Calculated properties

Co (space group Fm$\bar{3}$m, cubic), bound vacancy–boron pair, ferromagnetic phase, vacancy content at equilibrium, exposed to 1 bar of B$_2$H$_6$ and 1 bar of H$_2$, barring compound precipitation | r2SCAN on rescaled RPBE geometries (remark: not checked against measurements; this functional tends to overestimate metals' moments; beyond the dilute limit, so only a formal value) | log10 of the solubility in B atoms per host atom (800 °C): 1.0
Al$_3$Zr (space group Pm$\bar{3}$m, cubic), random substitution of aluminum by zirconium, 5.8 defects per 100 lattice sites, i.e. 8% of the Al sublattice | PBEsol | shortest distance from Zr to the nearest Zr: 2.84 Å | shortest distance from Zr to the nearest Al: 2.77 Å | shortest distance from Al to the nearest Al: 2.80 Å
Cu (space group Fm$\bar{3}$m, cubic), isolated 0.62 nm thick (111) slab, 3 atomic planes, ordered array of 9 H adatoms per nm² on the upper surface | PBEsol on rescaled r2SCAN geometries | density of states at the Fermi level (per atom of the conductor): 0.251 states/(eV atom)
aqueous-phase C$_2$HF$_3$O$_2$, singlet, protonated at carboxyl O; ligand, in any protonation state: trifluoroacetate | ωB97M-V/SMD//B3LYP-D4 with no outer waters | HOMO energy: -11.565 eV | LUMO energy (may be a diffuse state): 0.898 eV | continuum solvation energy: -18.6 kJ/mol | dipole moment: 3.32 D
dication [Al(C$_6$H$_5$O$_2$)(H$_2$O)$_4$]²⁺ in water, octahedral, singlet, ligand bound by 1 phenolic O and 1 phenolic OH, protonated at coordinated phenolic O; ligand, in any protonation state: catecholate | B3LYP-D4/C-PCM with no outer waters | highest harmonic wavenumber: 3803 cm-1
gas-phase reaction MoO2Br2 + SiH3OH → MoO2(OSiH3)Br + HBr, second reactant: a molecular model of a lone silanol, in its smallest model; surface modeled: silica | transition-state theory with Eckart tunneling on r2SCAN-D4//ωB97X-D3(BJ) (remark: not checked against measurements) | log10 of the rate constant in cm³ molecule⁻¹ s⁻¹ (100 °C, high-pressure limit): -18.8 | log10 of the rate constant in cm³ molecule⁻¹ s⁻¹ (200 °C, high-pressure limit): -17.9 | log10 of the rate constant in cm³ molecule⁻¹ s⁻¹ (300 °C, high-pressure limit): -17.4 | log10 of the rate constant in cm³ molecule⁻¹ s⁻¹ (400 °C, high-pressure limit): -16.9
ordered Hf$_{0.5}$Zr$_{0.5}$O$_2$ (space group Cmmm, orthorhombic), Al$_\text{Hf}$ center | DD-RSH-CAM (remark: this method missed its lab check on levels) | emission width at 300 K (electron capture at charge 0): 0.82 eV
VSi$_2$ (space group P6$_2$22, hexagonal), anti-site disordering, degree of long-range order η = 0.76, 1 for perfect order, 0 for a random alloy | PBEsol | root-mean-square displacement of the atoms from their lattice sites: 0.20 Å | largest principal strain against the perfect crystal at equal volume (in any cell, uncertain by up to 2 points): 1.1 %
gas-phase dissociation CF2=CH⁻ → CF2 + CH⁻, parent molecule: 2,2-difluorovinyl radical | ωB97M-V//ωB97X-D3(BJ) (remark: not checked against measurements) | dissociation energy at 0 K: 5.53 eV
reaction TiBr$_4$(g) + SiH$_4$(g) → Ti(SiH$_3$)Br$_3$(g) + HBr(g) | transition-state theory with Eckart tunneling on ωB97M-V//ωB97X-D3(BJ) (remark: not checked against measurements) | log10 of the reaction probability per collision (100 °C, high-pressure limit): -29.7 | log10 of the reaction probability per collision (200 °C, high-pressure limit): -24.0 | log10 of the reaction probability per collision (300 °C, high-pressure limit): -20.2 | log10 of the reaction probability per collision (400 °C, high-pressure limit): -17.6
process e⁻ + CH$_2$=CF → CH$_2$C⁻ + F (DEA, gas phase), parent molecule: 1-fluorovinyl radical | r2SCAN-D4//ωB97X-D3(BJ) (remark: not checked against measurements) | thermochemical threshold energy at 0 K: 3.53 eV
TiAlN$_2$ (space group I4$_1$/amd, tetragonal), Ag$_\text{Al}$ center, ordered alloy | r2SCAN (remark: not checked against measurements) | solution energy (against bulk Ag and bulk Al): 5.31 eV
BaCu (space group P6$_3$/mmc, hexagonal), r2SCAN-optimized geometry | r2SCAN + Boltzmann transport with a constant mean free path (remark: not checked against measurements; without dispersion, so weakly bound layers or chains may lie too far apart) | transverse orbital magnetoresistance Δρ/ρ (averaged over three axes, with field times mean free path at 100 T nm): 4.6 % | transverse orbital magnetoresistance Δρ/ρ (averaged over three axes, with field times mean free path at 1000 T nm): 90 % | longitudinal orbital magnetoresistance Δρ/ρ (averaged over three axes, with field times mean free path at 100 T nm): 2.1 % | longitudinal orbital magnetoresistance Δρ/ρ (averaged over three axes, with field times mean free path at 1000 T nm): 28 %
InGaZnO$_4$ (space group P2/m, monoclinic), Re$_\text{Ga}$ center, ordered cations, ground-state configuration in each charge state | HSE06 (remark: it may have changed its form; not checked against measurements) | change in formation energy at a hydrostatic volume change of +1.5% (charge +4, Fermi level at the valence band top): -441 meV
Cl-terminated Si(100)-(2×1) (one Cl per dimer atom), etch step (*Si)2(*SiCl)SnCl + HCl(g) → (*Si)2SnCl2 + *SiHCl (HCl breaking the Sn-Si dimer bond; Sn in place of the reacting Si atom), 1.18 nm² slab model | HSE06-D3(BJ)//r2SCAN+rVV10 (remark: its k-points omit Γ, so the gap may be too wide) | calculated gap of the thin slab with its surface states (before the step): 1.92 eV | highest occupied level of the slab (before the step, relative to vacuum): -6.58 eV | lowest unoccupied level of the slab (before the step, relative to vacuum): -4.66 eV | calculated gap of the thin slab with its surface states (at the transition state): 1.82 eV | calculated gap of the thin slab with its surface states (with the products adsorbed): 1.88 eV
H/Ge(110) (H-capped everywhere but the reacting site), band of the bend of H bonded to Ge and Si (the higher in wavenumber of 2 such; one mode per cell) at the reacting site after the step SiH3* → SiH* + H2(g) (at two bonded surface atoms (Ge-SiH3 and Ge-H)), A$_{cell}$ = 1.4 nm² | r2SCAN+rVV10 (remark: the product may have lower forms) | share of the named motion in the band: 71 %